Simulation summary

r2SCAN+U gives TbCrO4 in I4122 an EFG V_zz (Cr) of 10.5 ×10²¹ V/m², an asymmetry parameter of the electric field gradient at Cr of 0.20, a Cr quadrupolar coupling constant C_Q (absolute value) of 37.9 MHz, a highest NQR transition frequency for Cr of 19.1 MHz, an EFG V_zz (O) of -4.29 ×10²¹ V/m² and an asymmetry parameter of the electric field gradient at O of 0.96.